First-principles data

Calculations on CF3COOH(ads) on dehydrated amorphous SiO2, 1.4 free OH per 100 Å², strained Si exposed (coverage 0.69 per nm², reacted: split into C2O2F3 (on Si) and H (on O), 1 O-H bond opened) with HSE06-D3//r2SCAN+rVV10 (remark: the same calculation in r2SCAN+rVV10 missed its lab check; one small patch, and a learned potential made the glass; the surface is metastable, as it has a lower form; other products may be lower) yield a reactive adsorption energy relative to the gas-phase molecule (negative = exothermic) of -2.30 eV.
Calculations on PCl3 adsorbed on clean Si(100)-(2×2), primitive cell, buckled dimers (coverage 0.85 per nm², reacted: split into P (on Si) and 3 × Cl (on Si), 3 P-Cl bonds opened) with HSE06-D3//r2SCAN+rVV10 (remark: the same calculation in r2SCAN+rVV10 missed its lab check; other products may be lower) yield a reactive adsorption energy relative to the gas-phase molecule (negative = exothermic) of -5.49 eV.
With RPBE-D3//r2SCAN+rVV10, we obtain for HCOOH adsorbed on bare monoclinic HfO2(-111) (coverage 0.76 per nm², reacted: split into CHO2 (on Hf) and H (on O), 1 O-H bond opened) (remark: other products may be lower) a reactive adsorption energy relative to the gas-phase molecule (negative = exothermic) of -2.24 eV.
Calculations on CF2 adsorbed on fluorinated rutile TiO2(110), with 5.2 terminal F and 5.2 bridging F per nm² (coverage 0.87 per nm², reacted: CF4 (with F2 from the surface, unbound)) with RPBE-D3//r2SCAN+rVV10 (remark: not checked against measurements; electrons probably enter the slab's conduction band, so it's sensitive to the cell and method; depends on the slab's thickness; the surface is metastable, as it has a lower form; other products may be lower) yield a reactive adsorption energy relative to the gas-phase molecule (negative = exothermic) of -1.43 eV.
With r2SCAN+rVV10, we obtain for SiMe2Cl2 adsorbed on bare α-Al2O3(0001) (coverage 0.73 per nm², reacted: split into SiC2H6Cl (on O) and Cl (on Al), 1 Si-Cl bond opened) (remark: not checked against measurements; other products may be lower) a reactive adsorption energy relative to the gas-phase molecule (negative = exothermic) of -2.11 eV.